First-principles data

interstitial C near the interface of SiO2 on 4H-SiC(1-100), 0.6 Å into the amorphous SiO2 from interface 2, bonded to 1 O + 1 Si at charge +2, bonded to 3 Si at charge -2; HISS (remark: one site in one model; one charge is only metastable; includes a wider rearrangement of the stack; its rebonding leaves an atom further out short of a bond; the defect moves or rebonds away from this site; the same calculation in HSE06 missed its lab check); thermodynamic charge-state transition energy (-1/-2) measured from the valence band top of 4H-SiC: 3.94 eV